{"formula": "InGaSb2(100) (P-4m2) [zincblende (110)] with a Sr3P2O8(0001) (R-3m) overlayer", "xc": "r2SCAN+rVV10", "separation work [J/m²]": 0.240, "smallest cross-interface atomic separation [angstrom]": 3.33, "interface dipole [eV]": -0.357}
{"formula": "beryllium telluride (110) (F-43m) with a ScPd3(110) (Pm-3m) overlayer", "xc": "r2SCAN+rVV10", "remark": "this method failed a lab check: work of separation", "separation work [J/m²]": 1.89}
{"formula": "P3121 Te(10-10) on Pca21 PtGeSe(010)", "xc": "r2SCAN+rVV10", "separation work [J/m²]": 0.440, "smallest cross-interface atomic separation [angstrom]": 2.75, "interface dipole [eV]": -0.802}
{"formula": "niobium nitride (10-10) (P-6m2) with a Pt3Ge(211) (I4/mcm) overlayer", "xc": "r2SCAN+rVV10", "separation work [J/m²]": 2.21, "smallest cross-interface atomic separation [angstrom]": 1.94, "contact potential [eV]": -0.327}
{"formula": "aluminum(100) (Fm-3m) with a ThGe(100) (Fm-3m) overlayer", "xc": "r2SCAN+rVV10", "separation work [J/m²]": 1.79, "smallest cross-interface atomic separation [angstrom]": 2.55, "contact potential [eV]": -0.602}
{"formula": "Cu3Al(100) (Pmmn) with a nickel nitride (0001) (P6_322) overlayer", "xc": "r2SCAN+rVV10", "separation work [J/m²]": 4.43, "smallest cross-interface atomic separation [angstrom]": 2.45, "contact potential [eV]": 0.484}
{"formula": "silver(III) oxide (010) (Fdd2) with an AlGaN2(100) (Pmc2_1) [wurtzite (11-20)] overlayer", "xc": "r2SCAN+rVV10", "separation work [J/m²]": 3.03, "smallest cross-interface atomic separation [angstrom]": 1.46, "interface dipole [eV]": -1.47}
{"formula": "SrTl(100) (Pm-3m) with an ytterbium disilicide (10-11) (P6/mmm) overlayer, lattice match 2", "xc": "r2SCAN+rVV10", "separation work [J/m²]": 1.23, "smallest cross-interface atomic separation [angstrom]": 2.67, "contact potential [eV]": 0.126}
{"formula": "erbium oxyselenide (0001) (P-3m1) with a neodymium oxide (0001) (P-3m1) overlayer", "xc": "r2SCAN+rVV10", "separation work [J/m²]": 2.41, "smallest cross-interface atomic separation [angstrom]": 2.26, "interface dipole [eV]": -0.321}
{"formula": "DyNiSb(110) (F-43m) with a cuprous oxide (110) (Pn-3m) overlayer", "xc": "r2SCAN+rVV10", "separation work [J/m²]": 2.38, "smallest cross-interface atomic separation [angstrom]": 2.20, "interface dipole [eV]": 0.0363}
{"formula": "aluminum phosphide (110) (F-43m) with a niobium pentoxide (100) (C2/c) overlayer", "xc": "r2SCAN+rVV10", "separation work [J/m²]": 0.874, "smallest cross-interface atomic separation [angstrom]": 1.71, "interface dipole [eV]": 0.136}
{"formula": "tungsten(110) on fluorite-structured thorium dioxide (110)", "xc": "r2SCAN+rVV10", "remark": "this method failed a lab check: a work of adhesion's change between two substrates", "ideal work of separation (W_sep) [J/m²]": 1.59, "Wad (capped at 2γ_metal) [J/m²]": 1.59, "contact angle [deg]": 126}
{"formula": "tungsten diselenide (0001) (P6_3/mmc) with a neodymium monosulfide (100) (Fm-3m) overlayer", "xc": "r2SCAN+rVV10", "remark": "this method failed a lab check: work of separation", "separation work [J/m²]": 0.545}
{"formula": "platinum(111) on alumina(100) (β-gallia type)", "xc": "r2SCAN+rVV10", "remark": "this method failed a lab check: a work of adhesion's change between two substrates", "ideal work of separation (W_sep) [J/m²]": 0.700, "Wad (capped at 2γ_metal) [J/m²]": 0.704, "contact angle [deg]": 132, "observed": "Pt on Al2O3: work of adhesion 1.817 J/m² (solid metal, grain boundary groove)"}
{"formula": "copper gallium sulfide (101) (I-42d) with a scandium fluoride (110) (Pm-3m) overlayer", "xc": "r2SCAN+rVV10", "separation work [J/m²]": 0.703, "smallest cross-interface atomic separation [angstrom]": 1.89, "interface dipole [eV]": 1.44}
{"formula": "rubidium calcium fluoride (100) (Pm-3m) with a gallium nitride (100) (F-43m) overlayer, lattice match 2", "xc": "r2SCAN+rVV10", "separation work [J/m²]": 1.99, "smallest cross-interface atomic separation [angstrom]": 2.00, "interface dipole [eV]": 2.50}
{"formula": "R-3m TlBiTe2(10-14) on Pnma MgB4(101)", "xc": "r2SCAN+rVV10", "separation work [J/m²]": 1.74, "smallest cross-interface atomic separation [angstrom]": 2.29, "interface dipole [eV]": 0.752}
{"formula": "P-4m2 AlInAs2(100) [zincblende (110)] on F-43m InP(110)", "xc": "r2SCAN+rVV10", "separation work [J/m²]": 1.82, "smallest cross-interface atomic separation [angstrom]": 2.37, "interface dipole [eV]": 0.0918}
{"formula": "copper indium diselenide (103) (I-42d) with a zirconium triselenide (001) (P2_1/m) overlayer", "xc": "r2SCAN+rVV10", "separation work [J/m²]": 0.233, "smallest cross-interface atomic separation [angstrom]": 2.39, "interface dipole [eV]": -0.282}
{"formula": "PtSb(10-10) (P6_3/mmc) with a platinum(100) (Fm-3m) overlayer", "xc": "r2SCAN+rVV10", "separation work [J/m²]": 2.94, "smallest cross-interface atomic separation [angstrom]": 2.54, "contact potential [eV]": 1.21}
{"formula": "silicon(110) (Fd-3m) with a Ba2PCl(10-14) (R-3m) overlayer, lattice match 2", "xc": "r2SCAN+rVV10", "separation work [J/m²]": 1.24, "smallest cross-interface atomic separation [angstrom]": 2.29, "interface dipole [eV]": -2.93}
{"formula": "ThGe(100) (Fm-3m) with a scandium trialuminide (100) (Pm-3m) overlayer", "xc": "r2SCAN+rVV10", "separation work [J/m²]": 2.00, "smallest cross-interface atomic separation [angstrom]": 2.52, "contact potential [eV]": 0.526}
{"formula": "indium(101) on wurtzite-structured zinc oxide (11−20)", "xc": "r2SCAN+rVV10", "remark": "this method failed a lab check: a work of adhesion's change between two substrates", "ideal work of separation (W_sep) [J/m²]": 0.950, "Wad (capped at 2γ_metal) [J/m²]": 0.948, "contact angle [deg]": 33.3}
{"formula": "germanium selenide (100) (Pnma) with a dimolybdenum nitride (100) (I4_1/amd) overlayer", "xc": "r2SCAN+rVV10", "remark": "this method failed a lab check: work of separation", "separation work [J/m²]": 1.53}
{"formula": "arsenic triselenide (010) (P2_1/c) with a HZO(101) (P-1) [baddeleyite (-101)] overlayer", "xc": "r2SCAN+rVV10", "separation work [J/m²]": 0.620, "smallest cross-interface atomic separation [angstrom]": 1.87, "interface dipole [eV]": -0.674}
{"formula": "La4O4Se3(110) (Amm2) with an aluminum(110) (Fm-3m) overlayer, lattice match 2", "xc": "r2SCAN+rVV10", "remark": "this method failed a lab check: work of separation", "separation work [J/m²]": 1.38}
{"formula": "Cmce KO(010) on Fm-3m GeTe(100)", "xc": "r2SCAN+rVV10", "separation work [J/m²]": 0.369, "smallest cross-interface atomic separation [angstrom]": 3.22, "interface dipole [eV]": -1.42}
{"formula": "silver gallium selenide (110) (I-42d) with a LaRh(010) (Cmcm) overlayer", "xc": "r2SCAN+rVV10", "remark": "this method failed a lab check: work of separation", "separation work [J/m²]": 1.71}
{"formula": "Fm-3m HfN(100) on I4/mmm Pa(101)", "xc": "r2SCAN+rVV10", "separation work [J/m²]": 3.36, "smallest cross-interface atomic separation [angstrom]": 2.63, "contact potential [eV]": -1.41}
{"formula": "gold(110) (Fm-3m) with a dicobalt silicide (001) (Pnma) overlayer, lattice match 2", "xc": "r2SCAN+rVV10", "separation work [J/m²]": 2.87, "smallest cross-interface atomic separation [angstrom]": 2.38, "contact potential [eV]": -0.344}
{"formula": "strontium manganite (100) (Pm-3m) with a beryllium selenide (100) (F-43m) overlayer", "xc": "r2SCAN+rVV10", "separation work [J/m²]": 2.19, "smallest cross-interface atomic separation [angstrom]": 1.48, "interface dipole [eV]": -0.703}
{"formula": "Cu3Au(111) on ζ-Fe2N-structured dimolybdenum carbide (110)", "xc": "r2SCAN+rVV10", "ideal work of separation (W_sep) [J/m²]": 3.27, "Wad (capped at 2γ_metal) [J/m²]": 3.26, "contact angle [deg]": 0, "interlayer distance at the interface [angstrom]": 1.77}